First-principles data

| Crystal | Case | Functional | Work function [eV] |
|---|---|---|---|
| W5Mo4 | (100) thin film, ~9 Å thick, outermost W replaced by Ta | PBEsol | 4.22 |